DFT results

rhombohedral FeLaO3, at 4 gigapascals; DFT (PBEsol); volume change -2.144 %
monoclinic CoLi3O8P2 (P21/m); PBE+U; formation enthalpy -2.5 eV atom⁻¹